DFT results

Crystal & Symmetry & Case & Method & Remark & Result \\
\hline
zinc-blende boron nitride & - & As_B, 1E20 defects/cc, defect charge +2, free-carrier scattering off & HSE06 (partly with r2SCAN force constants) + T-matrix and Boltzmann transport & the same calculation in r2SCAN missed its lab check on dopants that give free carriers; the defect's scattering is probably a little low; from a small supercell, whose images affect the defect strongly & lattice thermal conductivity at 300 K (free paths limited by boundaries to 20 nm) 57.4 W/(m K); lattice thermal conductivity at 300 K (free paths limited by boundaries to 100 nm) 138 W/(m K); lattice thermal conductivity at 300 K (free paths limited by boundaries to 1000 nm) 234 W/(m K) \\
interstitial H at the coincidence interface of NiAl(110) with Si-terminated 3C-SiC(111) & - & minimum-energy interstitial site, 1 solute atom/1.16 nm², supercell matching 10:14 surface cells, rotation θ = 10.9°, ε(SiC) = 1.4%, -0.6% & DFT-r2SCAN & not checked against measurements; an idealized interface, with no sites tried inside the SiC & segregation energy from an interstitial site in bulk NiAl (negative if bound) -0.63 eV \\
SiH3Br adsorbed on Si-terminated Mo5Si3(110) & - & - & r2SCAN+rVV10//rev-vdW-DF2 & the same calculation in rev-vdW-DF2 missed its lab check on binding energies & harmonic free energy of adsorption at 10 Pa (200 °C) -0.25 eV; harmonic free energy of adsorption at 10 Pa (300 °C) 0.00 eV; harmonic free energy of adsorption at 10 Pa (400 °C) 0.25 eV \\
the aqueous cleavage of the Ge-O bond of Ge(OH)2F-OGe(OH)3 (a cluster model of GeO2) by H2O2 (keeping its O-O bond) & - & 3 further explicit waters, etchant at 1 mol/L, associative path & r2SCAN-D4/SMD//B3LYP-D4 & this method missed its lab check; the change with temperature is unreliable & log10 of the Eyring rate per bond in s⁻¹ (80 °C, 1 mol/L of etchant) 7.0 \\
H/Si(001)-(2×1), H-covered everywhere but the reaction site & - & reaction H2S(g) → SH* + H* (dissociative adsorption) at the two atoms of one dimer (bare Si and bare Si), cell cross-section 2.36 nm² parallel to the surface & transition-state theory on RPBE//r2SCAN+rVV10 & r2SCAN+rVV10 missed its lab check on barriers & log10 of the rate of crossing the barrier in s⁻¹ (from the gas at 1 Torr, per free site, 600 °C) 3.2; log10 of the rate of crossing the barrier in s⁻¹ (from the gas at 1 Torr, per free site, 800 °C) 3.0; log10 of the rate of crossing the barrier in s⁻¹ (from the gas at 1 Torr, per free site, 1000 °C) 3.0 \\
an isolated pair of neutral Se and Y atoms & - & lowest electronic state found, spin-unrestricted & scalar-relativistic PBE0 & unlike r2SCAN's & net number of unpaired spins (1.5 Å apart) 1 \\
free-standing Hf₀.₅Zr₀.₅O₂ slab (parent phase: polar orthorhombic Pca21, orientation: (111), cation layers: 5) & - & P ∥ c, alternating Hf/Zr planes, 2 H₂O(ads) per face and 1 H⁺ moved (P+ face → P− face) per 45 Å² & r2SCAN+rVV10 & not checked against measurements & mean bond length of O bound to 3 cations (at the polarization's positive face) 2.16 Å; mean Bader charge of O bound to 3 cations (at the polarization's positive face) -1.32 e; mean bond length of O bound to 4 cations (at the polarization's positive face) 2.18 Å; mean Bader charge of O bound to 4 cations (at the polarization's positive face) -1.34 e; mean bond length of OH bound to 2 cations (at the polarization's positive face) 2.25 Å; mean Bader charge of OH bound to 2 cations (at the polarization's positive face) -0.70 e \\
wurtzite AlN with 16.7% Zn and 16.7% Ti on the cation sublattice & - & cell and ions relaxed to zero stress, single Al₃₂Zn₈Ti₈N₄₈ SQS cell & r2SCAN+rVV10 & - & static permittivity perpendicular to c (at fixed strain) 9.90; static permittivity along c (at fixed strain) 12.30 \\
silicon carbide (SiC) & P6₃mc & cleavage fracture on (011̄2) planes, 4H crystal, C/C termination, one atomic plane divided between the two sides & PBEsol on rescaled r2SCAN geometries & not checked against measurements; this cut was chosen for its relaxed work, and a flat one may break fewer bonds & peak traction (in rigid separation, estimated at r2SCAN's peak opening) 73.2 GPa \\
amorphous HfO2 with 6.7 OH per nm² & - & reaction [C2H3O2]* + Hf(MeCp)2Me(OMe) → Me* + [C2H3O2]Hf(MeCp)2(OMe)* (Hf(MeCp)2Me(OMe) = methoxo(methyl)bis(methylcyclopentadienyl)hafnium) at a full inhibitor layer of acetic acid (bound by AcOH + OH* → C2H3O2* + H2O; 6.7 per nm²), 1.19 nm² cell, gas at 10 Pa & transition-state theory on ωB97M-V//r2SCAN+rVV10 & not checked against measurements; one patch of a glass that a learned potential made; other bonds change too; the product can fall back, so it assumes a further step that takes 1 s; with estimated vibrations & log10 of the net rate per site in s⁻¹, ignoring competing reactions (150 °C) -25.8; log10 of the net rate per site in s⁻¹, ignoring competing reactions (250 °C) -24.2; log10 of the net rate per site in s⁻¹, ignoring competing reactions (350 °C) -23.0 \\
CH₃CH(a) → CH₃C(a) + H(a) on the Ir(111) facet & - & - & rev-vdW-DF2 & the saddle is mainly another motion than the bond's breaking & C-H distance in the transition state (breaking bond) 1.12 Å; magnitude of the transition state's imaginary frequency (rigid slab) 53 cm-1; net Bader charge on the adsorbate in the transition state -0.15 e; zero-point correction to the forward barrier -0.01 eV \\
asymmetric 90° grain boundary (-2 -2 1)/(1 2 -2) in C49 ZrSi2 & - & - & DFT-PBEsol & not checked against measurements; nearly the same lattice carries on across it, as at a twin & grain boundary energy 0.81 J/m² \\
zinc-blende gallium arsenide & - & Cr_Ga, -1 charge state with 4 unpaired e⁻ & DFT-HSE06 & rough, as its electronic state depends on the k-points & on-site force constant of Cr (softest direction) 7.5 eV/Å²; on-site force constant of Cr (intermediate direction) 9.5 eV/Å²; on-site force constant of Cr (stiffest direction) 9.6 eV/Å² \\
Ti & P63/mmc & B migration by the interstitial mechanism, in the slowest direction, along [001] & r2SCAN + harmonic transition-state theory & this method missed its lab check on diffusivities & log10 of the diffusivity in m²/s (100 °C) -24.8; log10 of the diffusivity in m²/s (400 °C) -16.2; log10 of the diffusivity in m²/s (800 °C) -12.2; activation energy of diffusion (Arrhenius slope at 400 °C) 1.42 eV; log10 of the diffusion prefactor D0 in m²/s (400 °C) -5.5 \\
the gas-phase reaction GaEt3(NMe3) → GaEt3 + NMe3 & - & - & a collision-limit estimate on ωB97M-V//PBE0-D3(BJ) & not checked against measurements & log10 of an upper bound on the high-pressure rate constant in s⁻¹ (200 °C) 9.4; log10 of an upper bound on the high-pressure rate constant in s⁻¹ (300 °C) 10.9; log10 of an upper bound on the high-pressure rate constant in s⁻¹ (400 °C) 12.0 \\
melt-quenched amorphous InGaZnO₄ (quench rate 270 K/ps) & - & O atom (bonded to 1 In, 1 Ga and 1 Zn at 1.80 to 2.13 Å), defect-free, melt-quenched sample 6 & LAK on r2SCAN geometries & such values missed their lab check; a learned potential made the glass & quadrupole coupling C_Q of ¹⁷O 4.09 MHz \\